{"compound": "trimethylsiloxy-functionalized α-cristobalite SiO2(101) (2.4 OSiMe3 and 2.4 OH per nm²) with adsorbed SiH2I2", "system": "non-dissociative adsorption, θ = 0.61 nm⁻²", "method": "RPBE-D3//r2SCAN+rVV10", "remark": "not checked against measurements; one of several forms of this termination", "adsorption energy E_ads (negative = exothermic) [eV]": -0.44}
{"compound": "bare Cu(111)", "system": "inhibitor layer of acetic acid (bound by AcOH → C2H3O2* + ½ H2), 1.48 nm² cell", "method": "RPBE//r2SCAN+rVV10", "remark": "r2SCAN+rVV10 missed its lab check on layers' densities and losses", "saturation coverage θ_sat (filled until no sites remain or further molecules gain over 0.5 eV less than the first) [molecules per nm²]": 5.4}